Formula, Space group, Case, Method, Remark, Result
rhombohedral LaAlO3, -, "phosphorus interstitial, in the lowest-energy configuration along its migration path", DD-r2SCAN, "rough, as the host's stress is far from linear; depends on the cell's size; a rival form or path lies close; not checked against measurements", "lowest principal value of the elastic dipole (positive if it expands the crystal) (charge -1, Fermi level at the valence band top) 30.8 eV; middle principal value of the elastic dipole (positive if it expands the crystal) (charge -1, Fermi level at the valence band top) 35.3 eV; highest principal value of the elastic dipole (positive if it expands the crystal) (charge -1, Fermi level at the valence band top) 53.6 eV"
hexagonal GaN, -, "gallium vacancy defect adjacent to a beryllium-for-gallium substitution, ground-state configuration in each charge state", DFT-HSE06, the spin is unsure; not checked against measurements, "lowest principal value of the elastic dipole (positive if it expands the crystal) (charge -1, Fermi level at the valence band top) -6.1 eV; middle principal value of the elastic dipole (positive if it expands the crystal) (charge -1, Fermi level at the valence band top) -4.1 eV; highest principal value of the elastic dipole (positive if it expands the crystal) (charge -1, Fermi level at the valence band top) -2.5 eV"
alpha-quartz SiO2, No. 154, "zirconium-for-silicon substitution adjacent to a fluorine-for-oxygen substitution, ground-state configuration in each charge state", DFT-HSE06, not checked against measurements, "lowest principal value of the elastic dipole (positive if it expands the crystal) (charge -1, Fermi level at the valence band top) 1.7 eV; middle principal value of the elastic dipole (positive if it expands the crystal) (charge -1, Fermi level at the valence band top) 4.8 eV; highest principal value of the elastic dipole (positive if it expands the crystal) (charge -1, Fermi level at the valence band top) 12.9 eV"
zircon-type HfSiO4, -, "boron-for-silicon substitution adjacent to an aluminum-for-silicon substitution, ground-state configuration in each charge state", DFT-r2SCAN, not checked against measurements, lowest principal value of the elastic dipole (positive if it expands the crystal) (charge 0) -2.3 eV; middle principal value of the elastic dipole (positive if it expands the crystal) (charge 0) 8.3 eV; highest principal value of the elastic dipole (positive if it expands the crystal) (charge 0) 9.5 eV
theta-Al2O3, C2/m, "interstitial C, in the lowest form on its migration path", DFT-r2SCAN, not checked against measurements, "lowest principal value of the elastic dipole (positive if it expands the crystal) (charge -2, Fermi level at the valence band top) 14.5 eV; middle principal value of the elastic dipole (positive if it expands the crystal) (charge -2, Fermi level at the valence band top) 17.6 eV; highest principal value of the elastic dipole (positive if it expands the crystal) (charge -2, Fermi level at the valence band top) 27.0 eV"
3C-GaP, -, "phosphorus vacancy defect adjacent to a cadmium-for-gallium substitution, ground-state configuration in each charge state", DD-r2SCAN, the spin is unsure; not checked against measurements, "lowest principal value of the elastic dipole (positive if it expands the crystal) (charge -2, Fermi level at the valence band top) -13.4 eV; middle principal value of the elastic dipole (positive if it expands the crystal) (charge -2, Fermi level at the valence band top) -11.6 eV; highest principal value of the elastic dipole (positive if it expands the crystal) (charge -2, Fermi level at the valence band top) 2.4 eV"
monoclinic Ga2O3, -, "gallium self-interstitial adjacent to an indium-for-gallium substitution, ground-state configuration in each charge state", DFT-HSE06, not checked against measurements, "lowest principal value of the elastic dipole (positive if it expands the crystal) (charge +1, Fermi level at the valence band top) 29.2 eV; middle principal value of the elastic dipole (positive if it expands the crystal) (charge +1, Fermi level at the valence band top) 32.3 eV; highest principal value of the elastic dipole (positive if it expands the crystal) (charge +1, Fermi level at the valence band top) 38.4 eV"
delta-TiN, -, "titanium vacancy defect adjacent to a manganese-for-titanium substitution, in the lowest-energy configuration along its migration path", RPBE, a rival form or path lies close; not checked against measurements, lowest principal value of the elastic dipole (positive if it expands the crystal) -7.4 eV; middle principal value of the elastic dipole (positive if it expands the crystal) -3.7 eV; highest principal value of the elastic dipole (positive if it expands the crystal) -3.7 eV
beta-Si3N4, -, "carbon-for-nitrogen substitution adjacent to an aluminum-for-silicon substitution, ground-state configuration in each charge state", DFT-HSE06, the pair may not be bound; the supercell may bias an open shell's anisotropy; not checked against measurements, "lowest principal value of the elastic dipole (positive if it expands the crystal) (charge -1, Fermi level at the valence band top) 10.9 eV; middle principal value of the elastic dipole (positive if it expands the crystal) (charge -1, Fermi level at the valence band top) 12.7 eV; highest principal value of the elastic dipole (positive if it expands the crystal) (charge -1, Fermi level at the valence band top) 17.4 eV"
zinc-blende GaAs, F-43m, "Zn on Ga's site next to interstitial Li, in its lowest form at each charge", DFT-r2SCAN, -, lowest principal value of the elastic dipole (positive if it expands the crystal) (charge 0) 2.9 eV; middle principal value of the elastic dipole (positive if it expands the crystal) (charge 0) 3.0 eV; highest principal value of the elastic dipole (positive if it expands the crystal) (charge 0) 3.2 eV
c-Si, -, "substitutional nitrogen adjacent to substitutional bismuth, ground-state configuration in each charge state", DFT-r2SCAN, -, lowest principal value of the elastic dipole (positive if it expands the crystal) (charge 0) -11.8 eV; middle principal value of the elastic dipole (positive if it expands the crystal) (charge 0) -11.8 eV; highest principal value of the elastic dipole (positive if it expands the crystal) (charge 0) 8.9 eV
rutile SnO2, P42/mnm, "Sb on Sn's site next to a vacancy of Sn, in its lowest form at each charge", DFT-r2SCAN, the supercell may bias an open shell's anisotropy; not checked against measurements, "lowest principal value of the elastic dipole (positive if it expands the crystal) (charge -2, Fermi level at the valence band top) 0.9 eV; middle principal value of the elastic dipole (positive if it expands the crystal) (charge -2, Fermi level at the valence band top) 4.3 eV; highest principal value of the elastic dipole (positive if it expands the crystal) (charge -2, Fermi level at the valence band top) 8.6 eV"